DFT results

compound  case  method  remark  lowest formation energy plus long-range migration barrier (charge +1) [eV]
interstitial H in a non-crystalline In-Ga-Zn mixed oxide (In:Ga:Zn = 1:2:1 by moles of metal)  model 6 (171 atoms/cell), Fermi level at E<sub>C</sub>, reservoir ½H<sub>2</sub>  DD-PBE0  a learned potential made the glass; the activation energy is too high, to judge by measurements  0.60
interstitial H in amorphous In-Si oxide (In:Si = 14:1)  152-atom sample no. 4, Fermi level at the conduction band minimum, against ½H2  DFT-HSE06  a learned potential made the glass; the activation energy is too high, to judge by measurements on In-Ga-Zn oxides  -0.25